Computed values

MACE-MPA-0 (machine-learned potential) predicts that monoclinic SrCaAuAsO$_{6}$ (Cm, No. 8) has an enthalpy of formation of -1.84 eV atom⁻¹.
r2SCAN gives tetragonal Mo$_{5}$WSi$_{2}$ (P$\bar{4}$m2, No. 115) an enthalpy of formation of -0.29 eV atom⁻¹.
PET-OMat-S (machine-learned potential) gives hexagonal Ta$_{2}$Co$_{3}$Sn (P6$_{3}$/mmc, No. 194) an enthalpy of formation of -0.12 eV atom⁻¹.
r2SCAN+rVV10 gives rhombohedral KCrSeTe (R3m, No. 160) (remark: doubtful: it includes the strain energy of another functional's geometry) an enthalpy of formation of -0.95 eV atom⁻¹.
SevenNet-0 (machine-learned potential) gives orthorhombic TiCoGeSi (Pmn2$_{1}$, No. 31) an enthalpy of formation of -0.44 eV atom⁻¹.
rVV10 predicts that tetragonal AcSbOSe$_{2}$ (P4/nmm, No. 129) has an enthalpy of formation of -1.74 eV atom⁻¹.
MACE-MPA-0 (machine-learned potential) predicts that cubic ScZrCoZn (F$\bar{4}$3m, No. 216) has an enthalpy of formation of -0.27 eV atom⁻¹.
SevenNet-l3i5 (machine-learned potential) predicts that monoclinic NbSnS$_{2}$Se$_{2}$ (C2/m, No. 12) (remark: doubtful: it includes the strain energy of another functional's geometry) has an enthalpy of formation of -0.60 eV atom⁻¹.